Simulation summary

GGA-PBEsol run on Y2AuIn8 (space group Cmmm), neutral Y-on-In antisite (site 3 of 3), 33-atom cell finished: avg. 1NN radial relaxation around the defect (+ outward, − inward) = 0.026 Å, maximum atomic displacement in the host lattice = 0.161 Å
DD-r2SCANH run on Mg6SeS2Te3 (space group P31m) finished: calculated E_g = 3.2 eV
HSE06 run on Sc6GeS5 (space group C2/m), (010) surface, 16.5 Å film finished: mean density of states in a window of roughly ±0.2 eV centred on E_F = 0.396 states/eV per atom
HSE06 run on Pd4Au (space group Immm), (001) facet, 13.9 Å thick (remark: doubtful: it includes the strain energy of another functional's geometry) finished: surface energy per unit area = 1.6 J/m²
BEEF-vdW run on Au8Al (space group I4/mmm), (101) facet, 14.4 Å thick finished: calculated E_g = 0.0 eV
GGA-PBEsol run on ordered K0.8Na0.2At (space group R-3m), neutral At-site vacancy (site 2 of 3), 30-atom supercell, elemental reference states finished: defect formation energy = 3.2 eV
rMS-RPBEl run on ZrNbSn (space group I4/mmm), (100) facet, 8.0 Å thick (remark: doubtful: it includes the strain energy of another functional's geometry) finished: surface energy per unit area = 2.0 J/m²
r2SCAN+D4 run on Sr2Zn4InAl3 (space group C222), Ga-on-Zn substitution (site 2 of 3), 1 out of 12 finished: mean density of states in a window of roughly ±0.4 eV centred on E_F = 0.331 states/eV per atom
HSE06 run on chalcopyrite ZnSiP2 (space group I-42d), Rh substituting for Si, 25% Rh finished: calculated electronic gap between occupied and empty levels = 0.000 eV
LDA run on SnGeS2Se2 (space group Cm), 2D sheet, N = 2 layers (remark: doubtful) finished: electron affinity (EA) = 5.4 eV
SG4 run on LaRh3Ga2 (space group P6/mmm) finished: mean density of states in a window of roughly ±0.4 eV centred on E_F = 0.540 states/eV per atom
HISS run on SrMnRhGe2, thin film exposing the (100) face, approx. thickness 8 Å, Cu instead of the outermost Mn finished: total magnetic moment per atom = 0.3 μB/atom
r2SCAN+D3(BJ)-ATM+SOC run on Y2Ag2Mg3 (space group C2/m) finished: E_f = -0.2 eV per atom
GGA-PBEsol run on LaY2Sc3O9 (space group P1), Ca substituting for Y (site 1 of 2), 1 in 4 (remark: doubtful: it relaxed to a cell whose proportions differ from the given one's by over 8%) finished: substitutional energy = 3.5 eV
mBEEF run on Zr10Ga3Sb3 (space group P-62m), neutral Zr-site vacancy (8-fold site), 32-atom supercell, elemental reference states (remark: doubtful: it includes the strain energy of another functional's geometry) finished: defect formation energy = 2.4 eV
GGA-PBEsol run on In2Al2PSb3 (space group Cm) (remark: doubtful: the gap is so narrow that the bands may be inverted) finished: hole eff. mass (directional harmonic avg.) = 0.092 mₑ
WC run on alpha-molybdenum diboride (space group P6/mmm) finished: mean density of states in a window of roughly ±0.4 eV centred on E_F = 0.499 states/eV per atom
r2SCAN+SOC run on ordered Ta0.25Nb0.75Ru (space group P4/mmm) finished: mean density of states in a window of roughly ±0.2 eV centred on E_F = 0.861 states/eV per atom
TPSS run on MgMnC2O6 (space group R-3) finished: calculated maximum gap around the Fermi energy = 2.666 eV, calculated electronic gap between occupied and empty levels = 2.666 eV
LDA run on La4Ni3Bi8 (space group P-4m2), Pb-on-Bi substitution (site 2 of 4), 1 out of 16 finished: mean density of states in a window of roughly ±0.4 eV centred on E_F = 0.685 states/eV per atom
r²SCAN run on L12 TaIr3 (space group Pm-3m) finished: compression modulus = 352 GPa
HSE06 run on Y5PdCu4 (space group P4/mmm), (110) surface, 4.9 Å film (remark: doubtful: it includes the strain energy of another functional's geometry) finished: surface energy per unit area = 1.1 J/m²
GGA-PBEsol run on AgSn (space group I4/m), (100) facet, 5.3 Å thick finished: surface energy per unit area = 0.7 J/m²
GW (G0W0@PBEsol) run on AlB3N2P2 (space group Cm), 2D sheet, 1L nanosheet finished: calculated E_g = 3.2 eV